DFT results

Calculations on Be₂LiNaP₂ (space group #164) with TASK yield a calculated energy gap of 2.5 eV.